Q: What does r2SCAN+rVV10 give for a neutral S atom on C's site in H-covered diamond(110) (1.07 nm² cell) (remark: a carrier lies partly on the slab's underside; includes a rearrangement of the surface; the reference's carrier lies at the surface, so it depends on that one's depth)?
A: The d̄(S–host), top layer, without the site's H is 1.79 Å.

Q: What does r2SCAN+rVV10 give for a neutral S atom on N's site in AlN(112̄0) (clean surface) (1.07 nm² cell) (remark: the reference has a trapped carrier, so it depends on that one's depth)?
A: The mean length of the S atom's bonds to the host (in the top atomic layer) is 2.32 Å, the mean length of the S atom's bonds to the host (in the second atomic layer) is 2.28 Å, the mean length of the S atom's bonds to the host (in the third atomic layer) is 2.25 Å, the mean length of the S atom's bonds to the host (in the fourth atomic layer) is 2.23 Å and the mean length of the S atom's bonds to the host (in the fifth atomic layer) is 2.22 Å.